Computed values

Al_Ni at the Si-terminated NiSi₂(111)/Ta-terminated WC-type TaN(0001) coincidence interface, one solute atom per 0.88 nm², matched at 7:12 surface cells, rotated by 10.9°, TaN strained by -1% and -1% by RPBE (remark: not checked against measurements; an idealized interface, with no sites tried inside the TaN) => solute binding energy at the most stable site relative to a substitutional site in bulk NiSi₂, negative if bound -1.14 eV
Sb on a Si site at the Si-terminated NiSi₂(111)/N-terminated TiN(111) coincidence interface, one solute atom per 0.88 nm², matched at 7:12 surface cells, rotated by 10.9°, TiN strained by -2.8% and -2.8% by DFT-PBEsol (remark: not checked against measurements; an idealized interface, with no sites tried inside the TiN) => solute binding energy at the most stable site relative to a substitutional site in bulk NiSi₂, negative if bound -1.27 eV